Q: What does HSE06 give for CuMgRhF₆ in P4₂nm?
A: The calculated minimum direct band gap is 1.38 eV and the calculated energy gap including spin-orbit interaction is 1.34 eV.

Q: What does r2SCAN+rVV10 give for La₂PdTe in Cmcm?
A: The resistivity–mean free path product along the worst axis is 56.9 ×10⁻¹⁶ Ω m².

Task: estimate the r2SCAN result for Hf2NbMn8Al in P3m1.
Answer: density of states at the Fermi level 0.73 per eV per atom

Q: What does r2SCAN+U give for MgMn₅Cr(PO₄)₆ in P1?
A: The average Bader charge of Mg is 1.78 e, the average Bader charge of Mn is 1.82 e, the average Bader charge of Cr is 2.00 e, the average Bader charge of P is 3.89 e and the average Bader charge of O is -1.51 e.

Task: estimate the r2SCAN+rVV10 result for C₃H₅N₃S in P2₁/c.
Answer: G-modulus 4.8 GPa, elastic modulus (E) 12.7 GPa, Poisson ratio 0.31, ρ 1.47 g cm⁻³, bulk modulus −V(∂P/∂V) 11.2 GPa and universal anisotropy index (5G_V/GR + KV/KR − 6) 4.2

Q: What does r2SCAN give for TiNbWZn in P4mm?
A: The mean ε2 over 800–2500 nm (interband only, no Drude term) is 38.

Task: estimate the r2SCAN+U+rVV10 shifted to the HSE06 gap result for Rb₃Na₃CrBr₈ in C2/m.
Answer: energy at which direct absorption first reaches 1 per micrometre 3.05 eV, calculated absorption onset relative to the band gap 0.07 eV, energy at which direct absorption first reaches 10 per micrometre 6.40 eV, α_dir(589 nm) 0.00 per μm and ideal solar cell efficiency η (thickness L = 0.5 μm, direct absorption) 1.2 %

Q: What does r2SCAN give for MgNi₂In₂ in P-3m1?
A: The principal EFG component Vzz at the Mg site is 2.57 ×10²¹ V/m², the ηQ(Mg) is 0.00, the Mg quadrupolar coupling magnitude is 12.4 MHz, the highest ν_NQR(Mg) is 3.71 MHz, the principal EFG component Vzz at the Ni site is 0.18 ×10²¹ V/m² and the ηQ(Ni) is 0.00.

Task: estimate the r2SCAN shifted to the HSE06 gap result for Ra₂Cu₂O₃ in C2/m.
Answer: energy at which direct absorption first reaches 1 per micrometre 3.66 eV, calculated absorption onset relative to the band gap 0.57 eV, energy at which direct absorption first reaches 10 per micrometre 4.22 eV, α_dir(589 nm) 0.00 per μm and ideal solar cell efficiency η (thickness L = 0.5 μm, direct absorption) 0.7 %

Q: What does r2SCAN give for NiPd₂Sb₆ in P-31m?
A: The resistivity–mean free path product along the worst axis is 22.7 ×10⁻¹⁶ Ω m².

Q: What does r2SCAN give for Ni₃GaGe₃ in R-3?
A: The ΔHf is -0.17 eV atom⁻¹.

Task: estimate the GW (G0W0 from r2SCAN) result for Sm₂SCl₄ in C2/c (remark: 4f levels left out).
Answer: calculated bandgap energy 5.60 eV

Task: estimate the r2SCAN result for Mg₂Rh₄GaSn in P4/mmm.
Answer: Rh 4d PDOS per atom integrated over occupied states 8.6, mean energy of the filled rhodium 4d states measured from the Fermi level -2.51 eV, Ga 4s PDOS per atom integrated over occupied states 1.2, mean energy of the filled gallium 4s states measured from the Fermi level -7.32 eV, Ga 4p PDOS per atom integrated over occupied states 2.4 and mean energy of the filled gallium 4p states measured from the Fermi level -3.67 eV

Q: What does r2SCAN give for Mg₁₂AgIn₃ in P4/mmm?
A: The imaginary part of the interband dielectric function at 3 eV is 5.6 and the imaginary part of the interband dielectric function at 5 eV is 1.0.

Task: estimate the r2SCAN result for Ca₂CoZnC in P4/mmm.
Answer: net spin moment 0.00 μ_B/atom

Task: estimate the r2SCAN result for YScGe₂O₇ in C2.
Answer: electron effective mass mn* (density of states) 0.49 m_e, effective DOS Nc (T = 300 K) 8.7e+18 per cm³, energy separation between the two lowest conduction bands 0.81 eV, hole effective mass 2.6 m_e, valence band DOS mass 4.1 m_e and effective density of states at the valence band edge at 300 K 2.1e+20 per cm³

Task: estimate the r2SCAN result for LaOs₂B₂ in Fddd.
Answer: average Bader volume per La atom 20.2 Å^3, average Bader volume per Os atom 19.2 Å^3 and average Bader volume per B atom 9.2 Å^3

Q: What does r2SCAN+rVV10 give for GdUH₂I₄ in P-6m2?
A: The average Bader volume per Gd atom is 16.9 Å^3, the average Bader volume per U atom is 21.2 Å^3, the average Bader volume per H atom is 8.1 Å^3 and the average Bader volume per I atom is 41.6 Å^3.

Q: What does r2SCAN give for Bi₄Mg(P₂O₇)₄ in P1?
A: The average Bader charge of Bi is 2.32 e, the average Bader charge of Mg is 1.78 e, the average Bader charge of P is 3.88 e and the average Bader charge of O is -1.50 e.

Q: What does r2SCAN give for Nd2AlO3N in I4mm?
A: The conduction-band effective mass parallel to the ab plane is 0.30 m_e and the effective electron mass in the c direction is 0.57 m_e.

Q: What does r2SCAN give for YInGaSn in Pmmm?
A: The average Bader volume per Y atom is 16.6 Å^3, the average Bader volume per In atom is 24.9 Å^3, the average Bader volume per Ga atom is 23.2 Å^3 and the average Bader volume per Sn atom is 28.4 Å^3.

Task: estimate the r2SCAN+U result for ferric arsenate in Imma.
Answer: hole eff. mass (c direction) 1.2 m_e, hole effective mass along [100] 9.7 m_e and m*h,b 20 m_e

Task: estimate the HSE06 result for C₂₂H₂₇Cl₂NSn in C2.
Answer: calculated minimum direct band gap 5.28 eV, calculated energy gap including spin-orbit interaction 5.25 eV and calculated lowest direct energy gap with spin–orbit effects 5.28 eV

Task: estimate the r2SCAN result for EuZn₅ in P6/mmm.
Answer: incompressibility 72 GPa

Task: estimate the r2SCAN shifted to the HSE06 gap result for Li₃GaRh₂O₆ in C2/m.
Answer: index of refraction at 589 nm for light polarized perpendicular to the ab-plane 2.09, refractive index along the a axis at 589 nm 2.31 and real part of the refractive index for E ∥ b at 589 nm 2.32

Task: estimate the r2SCAN+rVV10 result for BaCoSb₂ in Cmcm.
Answer: average Bader charge of Ba 1.24 e, average Bader charge of Co -0.17 e and average Bader charge of Sb -0.53 e

Q: What does r2SCAN give for Sr10Ca in C2/m?
A: The Ca atomic magnetic moment μ(Ca) is 0.06 μ_B.

Task: estimate the r2SCAN result for Co₆NiP₄ in P-6m2 (remark: metallic, and in good metals electrons carry most of the heat).
Answer: bulk modulus divided by modulus of rigidity 2.41, longitudinal sound velocity 6.92 km/s, transverse sound velocity 3.57 km/s, average sound velocity 4.00 km/s, Debye temperature 540 K and amorphous limit of the lattice thermal conductivity 1.6 W/m-K

Q: What does r2SCAN give for BaRhSnGe₂ in I4mm?
A: The N(EF) with SOC is 0.34 per eV per atom.

Q: What does r2SCAN give for Ce₂CoSi₃ in P6/mmm?
A: The average Bader charge of Ce is 1.45 e, the average Bader charge of Co is -0.78 e and the average Bader charge of Si is -0.71 e.

Task: estimate the r2SCAN result for HfCr₂ in Fd-3m.
Answer: imaginary part of the interband dielectric function at 0.5 eV 49, imaginary part of the interband dielectric function at 0.75 eV 53, imaginary part of the interband dielectric function at 1 eV 50, imaginary part of the interband dielectric function at 1.25 eV 43, imaginary part of the interband dielectric function at 1.5 eV 40 and imaginary part of the interband dielectric function at 2 eV 31

Task: estimate the r2SCAN shifted to the HSE06 gap result for Mg₃Nb₂O₈ in C2/m.
Answer: static refractive index n(0) 1.91, optical permittivity ε_opt 3.65, real refractive index (589 nm) 1.94, static electronic birefringence 0.044, optical birefringence at 589 nm 0.046 and Abbe no. 41